Crystal; Space group; Theory; Result
CrAlH6; No. 148; DFT (r2SCAN); calculated band gap 2.10 eV
ScGaAl2N4; No. 25; DFT-PBEsol; static dielectric constant 10.4
PtCu3; Pmmm; DFT-PBEsol; bulk modulus 193 GPa
Ta5W3; No. 123; DFT-PBEsol; volume 16.8 Å³/atom